CH3CHOH adsorbed on Ru(0001) precovered with 1.9 chd per nm², 1.59 nm² cell, chd: 1,3-cyclohexadiene
functional: RPBE//rev-vdW-DF2
remark: the same calculation in rev-vdW-DF2 missed its lab check on clean surfaces; the clean surface's cell may differ in width
ΔΔE_ads vs. clean surface (positive = weaker binding): 0.34 eV

Ir(EtCp)(chd) adsorbed on Ir(211) precovered with 7.7 NH per nm², 1.82 nm² cell, chd: 1,3-cyclohexadiene
functional: optB88-vdW//rev-vdW-DF2
remark: the same calculation in rev-vdW-DF2 missed its lab check on clean surfaces; an adsorbate's ring lies on the surface, and has nearly left its metal; it binds differently on the clean surface
ΔΔE_ads vs. clean surface (positive = weaker binding): 3.01 eV